Compound; Case; Method; Remark; Result
an adlayer of atomic B on Ir(100); 1.19 nm² cell; RPBE//rev-vdW-DF2; lies above a mixture of thinner and denser layers in rev-vdW-DF2; mean formation energy per adsorbate at 10.1 per nm², against BH3(g) and H2(g) -1.70 eV
adlayer of CN on Al/Cu-terminated η2-CuAl(001) (axes b < c < a); A = 1.23 nm²; r2SCAN+rVV10//rev-vdW-DF2; "not checked against measurements; the surface itself rearranges"; E_f/adsorbate (mean) at 5.7 per nm², gas references CH4, NH3 and H2 2.52 eV
Rh(100) with an adlayer of B atoms; A = 1.16 nm²; RPBE//rev-vdW-DF2; -; "mean formation energy per adsorbate at 0.9 per nm², against BH3(g) and H2(g) -2.02 eV; mean formation energy per adsorbate at 2.6 per nm², against BH3(g) and H2(g) -2.00 eV; mean formation energy per adsorbate at 5.2 per nm², against BH3(g) and H2(g) -1.88 eV; mean formation energy per adsorbate at 7.7 per nm², against BH3(g) and H2(g) -1.76 eV"